DFT results

Within r2SCAN, Au_Ga in zinc-blende gallium arsenide (F-43m) (charge q = 0, 2S = 2) (remark: rough, as its electronic state depends on the k-points; sensitive to a small gap between the defect's levels) is found to have a k_stretch(Au–As) for the nearest As of 6.1 eV/Å² and an Au–As stretching force constant for the 2nd to 4th nearest As atoms of 4.3 eV/Å².